DFT results

Within HSE, the Cu2Mg(10-10) surface (P6_3/mmc) (8.5 Å film) is found to have a work function φ of 3.63 eV. Within r²SCAN, the In2Pd(111) surface (Fm-3m) (7.3 Å film) (remark: doubtful) is found to have a work function φ of 4.20 eV.